Calculated properties

When BaScAgTe2Se (space group Cmcm, orthorhombic) is calculated with DFT-HSE06 (remark: doubtful: it includes the strain energy of another functional's geometry), the excess enthalpy over a mechanical mixture of Cmcm BaScAgSe3 and Cmcm BaScAgTe3 is 3.652 meV/atom.